transition-state theory with Eckart tunneling on ωB97M-V//ωB97X-D3(BJ) gives the gas-phase reaction between SiH2Cl2 and SiH2 yielding the insertion product SiH2ClSiH2Cl (remark: this method missed its lab check on rates; overstated, as the saddle lies below the reactants; may be far slower at low pressure) a log10 of the reaction efficiency k/k_coll at 100 °C in the high-pressure limit of -0.9, a log10 of the reaction efficiency k/k_coll at 200 °C in the high-pressure limit of -1.7, a log10 of the reaction efficiency k/k_coll at 300 °C in the high-pressure limit of -2.1 and a log10 of the reaction efficiency k/k_coll at 400 °C in the high-pressure limit of -2.5.
rev-vdW-DF2 gives one Al atom filling a monovacancy 4.6 Å beneath the Nb(110) surface (remark: this method missed its lab check on pure metals) an energy to replace one niobium atom with aluminum using the elemental solids as reservoirs of -0.68 eV.
harmonic transition-state theory on optB88-vdW//rev-vdW-DF2 gives the reaction CH3NCH2* + O* → CH3NCH* + OH* on Mo(111) (remark: the same calculation in rev-vdW-DF2 missed its lab check on barriers) a 200 °C forward rate constant per site at unit coverages, log10(k/s⁻¹) of 3.1, a 300 °C forward rate constant per site at unit coverages, log10(k/s⁻¹) of 4.8, a 400 °C forward rate constant per site at unit coverages, log10(k/s⁻¹) of 6.1 and a log10 of the reverse rate coefficient in s⁻¹ per surface site at 300 °C, for unit coverages of the reacting species of 8.5.
PBEsol on rescaled r²SCAN geometries gives Ar bound to the Al vacancy in ruthenium aluminide in Pm-3m, cubic (remark: not checked against measurements; the small cell strains the interstitial, raising its energy; the lone vacancy reconstructs, with one Ru atom moved from its own site to a site of Al) a log₁₀ cv for 50% Ar trapping at 100 °C (cv in vacancies per host atom) of -78.1, a log₁₀ cv for 50% Ar trapping at 400 °C (cv in vacancies per host atom) of -43.2 and a log₁₀ cv for 50% Ar trapping at 800 °C (cv in vacancies per host atom) of -27.0.